Computed values

With r2SCAN+D3(BJ), we obtain for ordered Al₀.₅Ga₀.₅Se (Cm, #8) (same cell size and shape as AlGaTe₂) a minimum optical phonon frequency ω_min at the Γ point (imaginary modes negative) of 50.91 1/cm.

Calculations on LaPt₃Al₂ (P6/mmm, #191) with PET-OMAD-S (machine-learned potential) yield a minimum optical phonon frequency ω_min at the Γ point (imaginary modes negative) of -36.71 1/cm.

Calculations on MoCo (P4/mmm, #123) with vdW-DF2 yield a minimum optical phonon frequency ω_min at the Γ point (imaginary modes negative) of 151.2 1/cm.

Calculations on Mo₂SiP (P4mm, #99) with HSE06 yield a minimum optical phonon frequency ω_min at the Γ point (imaginary modes negative) of 213.2 1/cm.

With HSE06, we obtain for Ag2ZnSnS4 (I-4) a minimum optical phonon frequency ω_min at the Γ point (imaginary modes negative) of 38.86 1/cm.

With PBEsol, we obtain for Ga2Al2N3P (P3m1) a minimum optical phonon frequency ω_min at the Γ point (imaginary modes negative) of 73.86 1/cm.

Calculations on Sr₃SSe₂ (Immm, #71) with PET-OMAD-S (machine-learned potential) yield a minimum optical phonon frequency ω_min at the Γ point (imaginary modes negative) of 88.13 1/cm.

Calculations on Ni₂PdGe (P4/mmm, #123) with MACE-MPA-0 (machine-learned potential) yield a minimum optical phonon frequency ω_min at the Γ point (imaginary modes negative) of 105.2 1/cm.

With EAM (force field), we obtain for Ti₆PdPt (Pm3̄, #200) (+2.25% (110) biaxial strain, out-of-plane dimension fixed) a minimum optical phonon frequency ω_min at the Γ point (imaginary modes negative) of 65.99 1/cm.

Calculations on Sc5Nb2O12 (C2/m) (-1.5% biaxial strain in the (100) plane) with PBEsol yield a minimum optical phonon frequency ω_min at the Γ point (imaginary modes negative) of 84.80 1/cm.

With HSE06, we obtain for Sr2Cd2SiGe (P4mm) (on the lattice of Sr2Mg2SiGe) a minimum optical phonon frequency ω_min at the Γ point (imaginary modes negative) of 76.84 1/cm.

Calculations on CsRbIn₂Cl₆ (Cm, #8) with PBEsol yield a minimum optical phonon frequency ω_min at the Γ point (imaginary modes negative) of 35.10 1/cm, an orientationally averaged electronic relative permittivity εr,∞ of 2.784 and a n∞ (orientational average) of 1.668.

With PBEsol, we obtain for Mg₃Zn₃S₂Se₄ (Cm, #8) a minimum optical phonon frequency ω_min at the Γ point (imaginary modes negative) of 49.77 1/cm.

Calculations on B₅PAs₂Sb₂ (Imm2, #44) with r²SCAN yield a minimum optical phonon frequency ω_min at the Γ point (imaginary modes negative) of 111.7 1/cm, a lattice thermal conductivity (κxx + κyy + κzz)/3 at 300 K of 158.1 W/mK and a direction-averaged lattice contribution to the thermal conductivity at 300 K with every element isotopically pure of 190.5 W/mK.

With PBEsol, we obtain for TiAu5 (Cmmm) a minimum optical phonon frequency ω_min at the Γ point (imaginary modes negative) of 58.71 1/cm.

Calculations on BaRhGa (P4/nmm) (on the lattice of SrRhGa) with r²SCAN yield a minimum optical phonon frequency ω_min at the Γ point (imaginary modes negative) of 62.87 1/cm.